Computed values

vapor-phase elimination of atomic Cl from CFClI2 to give CFI2 by PBE0-D3(BJ)//ωB97X-D3(BJ) (remark: not checked against measurements) => bond dissociation energy at 0 K 3.03 eV
surface reaction CCO_ads → CO_ads + C_ads over Ru(10-11) by rev-vdW-DF2 => C-C distance in the transition state (breaking bond) 1.67 Å, magnitude of the transition state's imaginary frequency (rigid slab) 371 cm-1, net Bader charge on the adsorbate in the transition state -0.99 e, zero-point correction to the forward barrier -0.09 eV
GaInO4Zn in P2/m, No. 10, Zn–Mg defect pair (Zn_{Ga}–Mg_{Zn}), Ga and Zn ordered in rows, charge 0, spin 1/2, about C1 symmetry, nucleus: O with 1 Ga at 1.94 Å, 1 Mg at 2.04 Å and 1 Zn at 2.08 Å, with the most spin by PBEsol on HSE06 geometries => isotropic ¹⁷O hyperfine coupling a -17.9 MHz, axial ¹⁷O hyperfine coupling b (A∥ = a + 2b) -61.0 MHz, quadrupole coupling eQVzz/h of ¹⁷O -4.84 MHz, net spin on the atom (in its Voronoi cell) 0.407 electrons
amorphous In-Ga-Zn oxide (In:Ga:Zn = 2:1:2), O atom (bonded to 1 In, 1 Ga and 1 Zn; to 2 In, 1 Ga and 1 Zn without the defect; 2.78 Å from the defect) at an O vacancy (charge +2; the missing O was bonded to 1 In and 3 Zn; nearest metals Zn at 1.8 Å, Zn at 2.7 Å, In at 3.1 Å, Zn at 3.5 Å and Ga at 3.6 Å) by HSE06 on r²SCAN geometries (remark: such values missed their lab check; a learned potential made the glass; includes a lasting rearrangement of the glass) => quadrupole coupling C_Q of ¹⁷O 2.38 MHz
an extra La atom in organosilicate glass (SiCOH) with one methyl group to three Si, charge +1, mean over cells by HSE06 on r²SCAN geometries (remark: not checked against measurements; the glass is a bond-switching model; a lower path may be missing) => barrier to migrate 10 Å from its lowest site 3.17 eV
Si4O5N2/Si(001), N atom (bonded to 1 H at 1.03 Å and 3 Si at 1.78 to 1.84 Å; bonded to the added H; 4.0 Å into the amorphous Si4O5N2 from the interface) at interstitial H (charge +1; 4.9 Å into the amorphous Si4O5N2 from the interface) in a stack by PBEsol ΔSCF on HSE06 geometries (remark: atoms' shifts narrowly missed their lab check; one small model of the interface) => core-level N 1s binding-energy shift (relative to the mean line inside the amorphous Si4O5N2 without the defect) 3.09 eV, initial-state part of the N 1s shift (relative to the mean line inside the amorphous Si4O5N2 without the defect) 2.78 eV, final-state (screening) part of the N 1s shift (relative to the mean line inside the amorphous Si4O5N2 without the defect) 0.31 eV
NiSi2 in Fm-3m, No. 225, (331) slab, outer planes as cut: Si/Si/Ni/Si at depths of 0.0/0.6/0.9/1.2 Å by r²SCAN+rVV10//rev-vdW-DF2 (remark: not checked against measurements) => surface energy (at mid-range chemical potentials) 1.72 J/m²
alpha-Al2O3, Na at the Al position (Na_{Al}) by HSE (remark: a further charge may be stable) => highest stable charge 0.00 e, lowest stable charge -2 e
gas-phase dissociative ionization e⁻ + Sn(tBu)(NMe2)3 → Sn(tBu)(NMe2)2 + NMe2⁺ + 2 e⁻ by B2GP-PLYP-D3(BJ)//ωB97X-D3(BJ) (remark: not checked against measurements; a ground state's spin is unsure; the ion is taken intact, though it has a lower isomer) => thermochemical threshold energy at 0 K 11.30 eV
AlIr in Pm-3m, No. 221, freestanding 0.43-nm-thick (111)-oriented thin film, 5 atomic layers, both faces Al-terminated, 300 K, current along [10-1], by projection on atomic spheres by r²SCAN => share of the ballistic conductance (layer 1 from the top, Al) 7.8 %, share of the ballistic conductance (layer 2 from the top, Ir) 39.1 %, share of the ballistic conductance (layer 3 from the top, Al) 6.2 %
TiN(111), with a full layer of O in the places of the next N, and H on one O in three, carrying the product of O-H* + RuCp2 → O-Ru(C5H5)* + CpH, H2 adsorbed, 0.93 nm² cell by RPBE//r²SCAN+rVV10 (remark: not checked against measurements) => molecular adsorption energy (negative if bound) 0.01 eV
the aqueous cleavage of the Ge-Si bond of Ge(SiH3)(OH)2-SiH3 (a cluster model of SiGe) by HF, 3 further explicit waters, etchant at 1 mol/L, associative path by r²SCAN-D4/SMD//B3LYP-D4 (remark: this method missed its lab check; the change with temperature is unreliable; ωB97M-V's barriers for Ge and SiGe are far above those from measured etch rates) => log10 of the Eyring rate per bond in s⁻¹ (80 °C, 1 mol/L of etchant) -9.8
cuprite (Cu2O), Ar interstitial (Ar_{i}) by HSE (remark: this charge state isn't settled) => distance from the Ar atom to its nearest neighbour, Cu (charge 0) 2.44 Å
gas-phase dissociative ionization e⁻ + Sn(CH2SiMe3)Cl3 → Sn(CH2SiMe3)Cl2 + Cl⁺ + 2 e⁻ by B2GP-PLYP-D3(BJ)//ωB97X-D3(BJ) (remark: not checked against measurements) => thermochemical threshold energy at 0 K 16.60 eV
individual Ta atom on a free-standing 1H-WS2 membrane with a defect cut from its upper face by removing one W and three S atoms bonded to it, where it lands from above by r²SCAN+rVV10 => Bader charge of Ta 1.39 e, Hirshfeld moment of Ta 0.13 μB, net spin moment 1 μB, shortest Ta-S distance 2.42 Å, shortest Ta-W distance 2.69 Å
intermediate in the aqueous cleavage of the Si-Si bond of SiH(SiH3)2-SiH3 (a cluster model of silicon) by F⁻, 3 further explicit waters, etchant at 1 mol/L, direct path with no adduct; at this point: with the bond broken and a new group on the center by B3LYP-D4/C-PCM => Si-Si distance (bond to the leaving group) 4.419 Å